Computed values

| crystal | space group | method | remark | formation energy [eV/atom] | measured |
|---|---|---|---|---|---|
| gallium(III) telluride | Cc | PET-OMat-S+D3(BJ) (machine-learned potential) | - | -0.28 | Ga2Te3 (F-43m): formation enthalpy -199 kJ/mol, or -0.4125 eV/atom (298 K, calorimetry) |
| Mg2AgAuIn2Te6 | P1 | DFT-HSE06 | - | -0.58 | - |
| FeCuIr4Al8 | Pmmm | DFT (LDA) | doubtful: it includes the strain energy of another functional's geometry | -0.64 | - |
| ordered In0.25Ga0.75P0.75As0.25 | R3m | DFT-HSE06 | - | -0.42 | - |
| scandium pyrogermanate | P21/c | DFT-PBEsol | - | -2.63 | - |
| Zr4ZnIn | C2/m | vdW-DF-C09 | doubtful: it includes the strain energy of another functional's geometry | -0.19 | - |
| BaNi2SnSb | P4/nmm | PET-OMat-S (machine-learned potential) | - | -0.46 | - |
| silica | Cmc21 | SevenNet-l3i5 (machine-learned potential) | - | -2.80 | SiO2 (phase not stated): formation enthalpy -910.9 kJ/mol (298 K) |
| Ni5Pd3Cu4Sn4 | Pmmm | MACE-MPA-0 (machine-learned potential) | - | -0.18 | - |
| Ag4ZnCdGe2Se6Te2 | Pm | SCAN+rVV10 | doubtful: it includes the strain energy of another functional's geometry | -0.21 | - |
| Zn3GeTe2F6 | C2 | r2SCAN+D3(BJ) | - | -1.91 | - |
| SnGeO3 | P21/c | DFT-HSE06 | doubtful: it includes the strain energy of another functional's geometry | -1.48 | - |